According to r2SCAN-L, Cu2CaGeTe4 [I-42m, #121] (remark: doubtful) has a hole mass (harmonic mean over directions) of 0.562 m_e.

At the r2SCAN level, Hf3Mo4N7 (hafnium molybdenum nitride) [C2/m, #12] shows a density of states within about 0.4 eV of the Fermi level of 0.414 states/eV per atom.

At the PBEsol+DMFT level, LaNiO3 (lanthanum nickel oxide) [R-3c, #167] shows a largest lasting moment of a d shell in the paramagnet of 0.545 μB, a largest instantaneous moment of a d shell of 1.343 μB and a mass enhancement of the quasiparticles of 2.648.

According to LDA, ordered Ga0.5Al0.5As [P-4m2, #115] (+5.4% shear strain between [100] and [001]) (remark: doubtful) has a mean electron effective mass of 0.07 electron masses.

According to PET-MAD-S 1.6 (machine-learned potential), Ba4Pt intermetallic [Pm-3m, #221] has a volume of 51 Å³ per atom.

According to PBEsol, V8Ta intermetallic [I4/mmm, #139] has a volume of 14 Å³ per atom.

According to r2SCAN, CsRbWO4 (cesium rubidium tungsten oxide) [I-4, #82] has an elastic constant C11 of 24.39 GPa, an elastic constant C12 of 16.66 GPa, an elastic constant C13 of 13.75 GPa, an elastic constant C33 of 14.95 GPa and an elastic constant C44 of -0.17 GPa.

At the optB86b-vdW level, AgHgF5 (silver mercury fluoride) [C2/m, #12] (on the lattice of CuHgF5) shows a density of states within about 0.2 eV of the Fermi level of 0.515 states/eV per atom.